Computed values

When an O atom (bonded to 2 In and 1 Ga; 3.44 Å from the defect) at an O vacancy with one H 4.2 Å away (charge -1; as H on metal; the missing O was bonded to 1 In and 2 Ga; the metals nearest to the vacant site are Zn at 1.7 Å, In at 1.8 Å, In at 2.3 Å, In at 2.4 Å and Ga at 3.5 Å) in amorphous In-Ga-Zn oxide (In:Ga:Zn = 4:1:1) is calculated with r²SCAN (remark: not checked against measurements; a learned potential made the glass; metals trap two of the electrons, and in HSE06 such forms are almost never as stable as charge +1; without the cell's charged background, about 0.2 eV higher per unit of positive charge; with the core hole its sign may differ), the initial-state O 1s binding energy relative to the average for oxygen in the defect-free film is 0.20 eV and the defect-induced initial-state shift in the O 1s binding energy of the same atom is -0.21 eV.
We ran r²SCAN on an O atom (bonded to 2 In and 2 Zn; 3.92 Å from the defect) at an O vacancy holding one H (charge +1; as H on metal; the missing O was bonded to 2 In and 2 Zn; nearest metals Zn at 1.9 Å, In at 2.0 Å, Zn at 2.3 Å, In at 2.4 Å and Zn at 3.3 Å) in amorphous In-Zn oxide (In:Zn = 1:2) (remark: not checked against measurements; a learned potential made the glass; without the cell's charged background, about 0.2 eV higher per unit of positive charge; with the core hole its sign may differ) and found that its initial-state O 1s binding energy relative to the average for oxygen in the defect-free film is -0.26 eV and its defect-induced initial-state shift in the O 1s binding energy of the same atom is -0.11 eV.
We ran r²SCAN on an O atom (bonded to 3 Ga; 2.84 Å from the defect) at an O vacancy holding one H (charge +1; as H on metal; the missing O was bonded to 3 Ga; nearest metals Ga at 1.9 Å, Ga at 2.1 Å, Ga at 2.1 Å, Ga at 3.0 Å and Ga at 3.2 Å) in amorphous Ga₂O₃ (a-Ga₂O₃) (remark: not checked against measurements; a learned potential made the glass; without the cell's charged background, about 0.2 eV higher per unit of positive charge; with the core hole its sign may differ) and found that its initial-state O 1s binding energy relative to the average for oxygen in the defect-free film is 0.22 eV and its defect-induced initial-state shift in the O 1s binding energy of the same atom is 0.33 eV.
When an O atom (bonded to 1 In, 1 Ga and 2 Zn; 3.26 Å from the defect) at interstitial H (charge +1; as a hydroxyl; nearest metals Zn at 2.4 Å, Zn at 2.6 Å, Zn at 2.8 Å, Ga at 2.9 Å and In at 3.0 Å) in a-InGaZnO (In:Ga:Zn = 1:1:2) is calculated with r²SCAN (remark: not checked against measurements; a learned potential made the glass; includes a lasting rearrangement of the glass; without the cell's charged background, about 0.2 eV higher per unit of positive charge; with the core hole its sign may differ), the initial-state O 1s binding energy relative to the average for oxygen in the defect-free film is 0.11 eV and the defect-induced initial-state shift in the O 1s binding energy of the same atom is 0.03 eV.
When an O atom (bonded to 4 In; 3.99 Å from the defect) at interstitial H (charge -1; as a hydroxyl; nearest metals In at 2.6 Å, In at 2.7 Å, In at 2.8 Å, In at 2.8 Å and In at 2.9 Å) in amorphous In₂O₃ (a-In₂O₃) is calculated with r²SCAN (remark: not checked against measurements; a learned potential made the glass; metals trap two of the electrons, and in HSE06 such forms are almost never as stable as charge +1; includes a lasting rearrangement of the glass; without the cell's charged background, about 0.2 eV higher per unit of positive charge; with the core hole its sign may differ), the initial-state O 1s binding energy relative to the average for oxygen in the defect-free film is 0.42 eV and the defect-induced initial-state shift in the O 1s binding energy of the same atom is -0.01 eV.
When an O atom (bonded to 3 Ga; 3.80 Å from the defect) at an O vacancy holding two H (charge +2; as one H on metal and a hydroxyl; the missing O was bonded to 2 Ga and 1 Zn; nearest metals Ga at 1.8 Å, Ga at 1.9 Å, Zn at 2.6 Å, Ga at 2.9 Å and Ga at 3.7 Å) in a-InGaZnO (In:Ga:Zn = 1:4:1) is calculated with r²SCAN (remark: not checked against measurements; a learned potential made the glass; without the cell's charged background, about 0.2 eV higher per unit of positive charge; with the core hole its sign may differ), the initial-state O 1s binding energy relative to the average for oxygen in the defect-free film is 0.88 eV and the defect-induced initial-state shift in the O 1s binding energy of the same atom is 0.31 eV.
When an O atom (bonded to 1 In and 3 Zn; 3.70 Å from the defect) at interstitial H (charge -1; as a hydroxyl; nearest metals Zn at 2.5 Å, In at 2.6 Å, In at 2.6 Å, In at 2.7 Å and In at 3.1 Å) in amorphous In-Zn oxide (In:Zn = 5:1) is calculated with r²SCAN (remark: not checked against measurements; a learned potential made the glass; it may ionize in a larger cell; metals trap two of the electrons, and in HSE06 such forms are almost never as stable as charge +1; includes a lasting rearrangement of the glass; without the cell's charged background, about 0.2 eV higher per unit of positive charge; with the core hole its sign may differ), the initial-state O 1s binding energy relative to the average for oxygen in the defect-free film is -0.39 eV and the defect-induced initial-state shift in the O 1s binding energy of the same atom is -0.21 eV.
When an O atom (neighbours Ga at 2.02 Å (which has 5 O), In at 2.09 Å (5 O), In at 2.12 Å (4 O), In at 2.35 Å (6 O)) in a-InGaZnO (In:Ga:Zn = 3:2:1) (non-defective cell, melt-quench realization 5) is calculated with r²SCAN (remark: not checked against measurements; a learned potential made the glass), the initial-state O 1s binding energy relative to the average for oxygen in the defect-free film is -0.08 eV.